First-principles data

Compound; Symmetry; Case; Theory; Calculated E_gap [eV]; experiment
WPt2Cu; #65; -; HISS; 0.00; -
SrMoSe4; #88; -; DFT-HSE06; 0.94; -
In2C3N6; #12; -; GW (G0W0@r²SCAN); 2.52; -
Sr2YAgSe4; #10; -; DFT-HSE06; 1.65; -
ordered Mg0.5Cd0.25Zn0.25Se; #25; -; r²SCAN0; 3.64; -
In3AlSbAs3; Cm; -; PBE0; 1.07; -
BaPO3; #225; -; HSE12s; 2.04; -
Mg4RhZn; #123; -; WC; 0.00; -
TiNbFe; #74; -; DFT (LDA); 0.00; -
ordered Rb0.5K0.5CaAs; #99; on the lattice of RbKCa2P2; DFT-HSE06; 2.23; -
Rb2Sc2F4Br3Cl; #107; -3% biaxial strain in the (001) plane; DD-RSH-CAM; 7.75; -
TiSO; P21212; -; r²SCAN+rVV10; 0.54; -
AgMn2InTe4; #121; +0.75% biaxial strain in the (001) plane; PBEsol+DMFT; 1.14; -
TaAg2Al3; #99; -; SOGGA11; 0.00; -
Na2In3Cl5; #12; -; DFT-HSE06; 2.41; -
ordered Cs2SiAs1.5P0.5; #8; -; DFT-HSE06; 1.83; -
LiNi; #166; -; DFT-HSE06; 0.00; -
Ca2La2Ir; #123; -; r²SCAN+rVV10; 0.00; -
HfAu3S4; #215; -; HISS; 0.00; -
TiSn3O8; #21; -; CAM-B3LYP; 7.51; -
In3AuP4; #121; -; DFT-HSE06; 0.00; -
rock-salt MgO; -; -; DFT-PBEsol; 4.62; band gap 7.7 eV (direct, optical)
FrCs2K3Br6; C2/m; -; DD-RSH-CAM+SOC; 7.23; -
Ru4NiPdAl4; #38; -1.5% uniaxial strain along [001]; MS-PBEl; 0.00; -
ordered Zn0.25Cd0.75AsP; #1; -; DFT-HSE06; 1.17; -
W3VSe4Te4; #25; -; PBEsol+DMFT; 0.00; -
SnPbHf2O6; #160; -; DFT (LDA); 2.53; -
Pt2CuGa; #47; -; DFT-r2SCAN; 0.00; -
ordered Cd0.25Hg0.5Zn0.25Te; #38; -; mBJ; 0.82; -
TiVC; #122; -; r²SCAN+SOC; 0.00; -
ordered CdS0.25Se0.75; #47; on the lattice of Sn4SSe3; DFT (LDA); 0.00; -
ZrRh2Li; #123; +2.4% shear strain between [110] and [001]; HSE12; 0.00; -